DFT results

We ran r2SCAN ΔSCF on r2SCAN+rVV10 geometries on a surface Si atom (bonded to 4 Ni and Si, and to S of the adsorbate; 0.1 Å above the adsorbate-free surface's top heavy atom) beside reacted H2S (split into SH (on Si) and H (on Si)) on clean NiSi(010) surface (indexed in Pnma with b as the shortest axis) (coverage 0.89 per nm²) (remark: its lab check passed, but had no case like this; the thin slab distorts; the surface is metastable, as it has a lower form; other products may be lower) and found that its core-level Si 2p3/2 binding energy (from the Fermi level, calibrated to one measured line) is 99.55 eV, its core-level Si 2p3/2 binding-energy shift (relative to the substrate's own line) is -0.02 eV, its initial-state part of the Si 2p3/2 shift (relative to the substrate's own line) is -0.09 eV and its final-state (screening) part of the Si 2p3/2 shift (relative to the substrate's own line) is 0.07 eV.